Simulation summary

PET-OMat-S (machine-learned potential) predicts that a (0001)-oriented surface of Na3As-type Na₃Sb (14.3 Å thick layer) has a surface energy γ of 0.2 J/m2. r²SCAN gives Be₂AlNi₃ [P3̄m1, no. 164] a heat of formation of -0.5 eV/atom. r2SCAN+D3(BJ) predicts that the (001) surface of In [I4/mmm] (13.6 Å film) has an average DOS within approximately ±0.2 eV of the Fermi level of 0.407 states/eV per atom. PBEsol gives a (112̄0)-oriented surface of wurtzite CdSe [P6₃mc, no. 186] (8.6 Å thick layer) a surface energy γ of 0.3 J/m2. LDA gives a (010)-oriented surface of LiMg₂Sn [Cm, no. 8] (6.7 Å thick layer) a work function Φ of 4.2 eV. AM05 predicts that the (001) surface of WMo [P21/m] (5.2 Å film) has an average DOS within approximately ±0.2 eV of the Fermi level of 1.055 states/eV per atom. HSE06@PBE predicts that a sheet of PdPtSe2S2 has a conduction band minimum below the vacuum level of 3.9 eV. PBE gives a (101̄0)-oriented surface of ZnO (5.7 Å thick layer) a surface energy γ of 0.8 J/m2. PBEsol predicts that V(S)⁰ (site 1 of 5) in Cd₆S₅Se [P3m1, no. 156] (cell size N_atoms = 36) has a calculated maximum gap around the Fermi energy of 0.946 eV and a calculated gap between the highest occupied and lowest unoccupied levels of 0.946 eV. SevenNet-l3i5+D3(BJ) (machine-learned potential) gives La₂LuYO₆ [Pm, no. 6] a highest Gamma-point phonon wavenumber of the calculated cell of 550.1 1/cm and an energy relative to the composition-weighted average of La₃YO₆ and Lu₃YO₆ in their Pm forms of 11.78 meV/atom. r²SCAN gives Si₇Ge [Cm, no. 8] a crystal density of 2.740 g/cm3, an average nearest-neighbor distance of 2.355 Å, a unit cell dimension a of 14.37 Å, a cell parameter along the b axis of 3.847 Å, a length of lattice vector c of 6.662 Å and a conventional unit-cell parameter β of 117.6 degrees. PBE predicts that W₂Co₃Mo₃ [C2, no. 5] has an average DOS within approximately ±0.4 eV of the Fermi level of 1.144 states/eV per atom. PBE gives Co(Ga)⁰ (12-fold site) in YCoGa₅ [P4/mmm, no. 123] (vs. pure elements, 28 atoms/cell) a formation energy of 0.8 eV. PBEsol predicts that NiAs-type ScTe has a mean atomic volume of 24 Å³/atom. PBEsol gives Ga(Si) in SrAl₂Si₂ [P3̄m1, no. 164] (1 out of 12) a unit cell dimension a of 4.175 Å, a length of lattice vector c of 7.374 Å and a relative change in volume per atom of 0.473 %. r²SCAN predicts that a (001)-oriented surface of AgCuSn [I4/mmm, no. 139] (12.6 Å thick layer) has a surface energy γ of 0.5 J/m2. r2SCAN+D3(BJ) gives ZnCd₃Te₃Se [R3m, no. 160] a heat of formation of -0.6 eV/atom. HSE06 gives a (112̄0)-oriented surface of ZnInAlS₄ [R3m, no. 160] (4.0 Å thick layer) a conduction band minimum below the vacuum level of 3.9 eV. PBE gives a (110)-oriented surface of Co [Fm3̄m, no. 225] (5.0 Å thick layer) an average nearest-neighbor distance of 2.398 Å, a film thickness measured between the outermost atomic centers of 3.457 Å and a smallest interatomic separation of 2.398 Å. PBE+D3 predicts that V(C)⁰ in Sn₃SiC₄ [P4̄3m, no. 215] (vs. pure elements, 32 atoms/cell) (remark: doubtful: it includes the strain energy of another functional's geometry) has a formation energy of 1.5 eV. PBE+D3(BJ) gives a 2D sheet of InGaSe₂ [P6₃mc, no. 186] (2-layer slab) (remark: doubtful) an ionization potential (IP) of 5.4 eV. SCAN gives a (100)-oriented surface of Sr₂GaTaO₆ [I4/m, no. 87] (11.1 Å thick layer) (remark: doubtful: it includes the strain energy of another functional's geometry) a surface energy γ of 1.4 J/m2. LDA predicts that a (112̄0)-oriented surface of AlCu [R3̄m, no. 166] (8.2 Å thick layer) (remark: doubtful: it includes the strain energy of another functional's geometry) has a surface energy γ of 1.4 J/m2. PBEsol predicts that a 2D sheet of In₃GaTe₂SeS (remark: doubtful: it includes the strain energy of another functional's geometry) has an E_mix (reference: In₄Te₂SeS and Ga₄Te₂SeS sheets of the same type) of 5.787 meV/atom.